First-principles data

Crystal & Space group & Functional & Bulk elastic modulus [GPa] \\
\hline
Zr2Pd3 & I4/mmm & DFT-r2SCAN & 157 \\
BiNiO3 & R3 & r2SCAN+U & 119 \\
La2Ti2O7 & P21 & DFT-r2SCAN & 145 \\
Hf4Fe2Sn5 & P2/m & DFT-r2SCAN & 100 \\
MgAg2Zn9 & R-3m & DFT-r2SCAN & 91 \\
PdPt7Bi2As2 & I4/mmm & DFT-r2SCAN & 142 \\
C12H18Dy2N2NiO20 & P-1 & r2SCAN+U+rVV10 & 25 \\
Y4AsP2S & P2/m & DFT-r2SCAN & 90 \\
RhPt6Ag & P4/mmm & DFT-r2SCAN & 237 \\
Sr2InSn & Fm-3m & DFT-r2SCAN & 32 \\
Lu11Y5O24 & P1 & DFT-r2SCAN & 159 \\
Pd5GaSb & P4/mmm & DFT-r2SCAN & 156 \\
LaNb7O12 & P2_1/c & DFT-r2SCAN & 181 \\
Ba2Zn3Al5 & P-4m2 & DFT-r2SCAN & 53 \\
BaPtAgIn & R3m & DFT-r2SCAN & 54 \\
Ta2CrMn3 & R-3m & DFT-r2SCAN & 162 \\
BaIn4 & P-1 & DFT-r2SCAN & 37 \\
Hf2NiCu3In2 & P3m1 & DFT-r2SCAN & 139 \\
AgIn3P2Se2 & P-4m2 & r2SCAN+rVV10 & 61 \\
C10H10F4N3NbO & Cc & r2SCAN+rVV10 & 20 \\
SrTl & Pm-3m & DFT-r2SCAN & 30 \\
SrLaTa2O3N3 & P1 & DFT-r2SCAN & 168 \\
V3Fe3C & Fd-3m & DFT-r2SCAN & 193 \\
AgAu2Sn4 & R-3m & DFT-r2SCAN & 75 \\